| Compound | Case | Functional | Remark | Optical relative permittivity parallel to a | bb component of the electronic dielectric tensor | Optical dielectric constant along the c axis |
|---|---|---|---|---|---|---|
| perovskite SrZrO3 | (111) film at +2% biaxial strain, space group P21/c, pseudocubic axes a ≤ b ≤ c | DFT-LDA | the same calculation in PBEsol on the r2SCAN+rVV10 structure missed its lab check | 4.68 | 4.68 | 4.65 |
| perovskite SrTiO3 with 4 Ca for Sr in 8 formula units | one quasi-random cell, stress-free, space group Pmm2, pseudocubic axes a ≤ b ≤ c | GGA-PBEsol | the same calculation in PBEsol on the r2SCAN+rVV10 structure missed its lab check | 6.03 | 6.01 | 5.45 |
| TiO2 (anatase, 8 f.u. cell, 3 Si in place of Ti) | SQS, no configurational averaging, zero stress, space group: P2, axes: ideal anatase cell, a ≤ b | DFT-LDA | the same calculation in PBEsol on the r2SCAN+rVV10 structure missed its lab check | 5.46 | 5.46 | 5.47 |
| rutile-type TiO2 | (110) film at +2% biaxial strain, space group Ima2, the ideal rutile cell's axes a ≤ b | PBEsol on r²SCAN+rVV10 geometries | this method missed its lab check | 7.06 | 7.06 | 8.56 |
| perovskite-phase BaTiO3 | (110) film clamped to the lattice of SrRuO3, space group Amm2, pseudocubic axes a ≤ b | GGA-PBEsol | the same calculation in PBEsol on the r2SCAN+rVV10 structure missed its lab check | 6.04 | 6.04 | 6.44 |
| perovskite CaTiO3 with 3 La for Ca and 3 Al for Ti in 8 formula units | one quasi-random cell, stress-free, space group P1, pseudocubic axes a ≤ b ≤ c | GGA-PBEsol | the same calculation in PBEsol on the r2SCAN+rVV10 structure missed its lab check | 5.47 | 5.51 | 5.35 |
| layered Ruddlesden-Popper perovskite Sr3Hf2O7 | (001) film at +2% biaxial strain, space group Cmc21, the ideal Ruddlesden-Popper cell's axes a ≤ b | DFT-LDA | the same calculation in PBEsol on the r2SCAN+rVV10 structure missed its lab check | 4.23 | 4.23 | 4.18 |
| a (100) superlattice of anatase TiO2 and GeO2 | 1 and 1 cation planes in turn, stress-free, space group P21/m, the ideal anatase cell's axes | DFT-LDA | the same calculation in PBEsol on the r2SCAN+rVV10 structure missed its lab check | 5.32 | 5.31 | 5.10 |
| TiO2/HfO2 superlattice (rutile phase, (100) stacking) | repeat unit of 5 + 1 cation layers, cell fully relaxed in P2, parent rutile coordinate system | PBEsol on r²SCAN+rVV10 geometries | this method missed its lab check; the rutile cell can't hold a distortion that may lower it | 6.85 | 6.93 | 8.00 |
| In-substituted perovskite SrTiO3 (1 In_Ti + 1 H_i per 4 f.u.) | lowest-energy configuration found, zero stress, space group P1, pseudocubic axes with a ≤ b ≤ c | DFT-LDA | the same calculation in PBEsol on the r2SCAN+rVV10 structure missed its lab check | 5.49 | 5.12 | 5.13 |
| rutile-type TiO2 with 1 substitutional Pb on the Ti sublattice and 1 vacancy on the O sublattice per 16-formula-unit cell | lowest-energy config. found, stress = 0, SG Cm, ideal rutile axes, a ≤ b | GGA-PBEsol | the same calculation in PBEsol on the r2SCAN+rVV10 structure missed its lab check; the rutile cell is partly reconstructed; the rutile cell can't hold a distortion that may lower it | 6.82 | 6.82 | 8.06 |
| (Al, H) co-doped rutile TiO2 (1 Ti-site Al and 1 interstitial H in 16 f.u.) | energetically most favorable arrangement found, stress-free (P1), referred to the ideal rutile cell with a ≤ b | PBEsol on r²SCAN+rVV10 geometries | this method missed its lab check; the rutile cell can't hold a distortion that may lower it | 6.76 | 6.85 | 8.13 |
| perovskite CaTiO3:La,Ga (1 La_Ca + 1 Ga_Ti per 8 f.u.) | P1, one SQS, σij = 0, pseudocubic frame with a ≤ b ≤ c | DFT-LDA | the same calculation in PBEsol on the r2SCAN+rVV10 structure missed its lab check | 5.98 | 6.02 | 5.97 |
| perovskite-phase KTaO3 | Amm2 phase, (001) film biaxially strained by +3%, pseudocubic setting with a ≤ b | DFT-LDA | the same calculation in PBEsol on the r2SCAN+rVV10 structure missed its lab check | 4.88 | 4.88 | 5.18 |
| perovskite-phase SrHfO3 | P21/m phase, (001) film, biaxial strain of -1%, a ≤ b in pseudocubic notation | PBEsol on r²SCAN+rVV10 geometries | this method missed its lab check | 4.44 | 4.42 | 4.46 |
| Y-substituted perovskite SrTiO3 (1 Y_Ti + 1 H_i per 4 f.u.) | lowest-energy configuration found, zero stress, space group P1, pseudocubic axes with a ≤ b ≤ c | PBEsol on r²SCAN+rVV10 geometries | this method missed its lab check | 5.33 | 4.89 | 4.89 |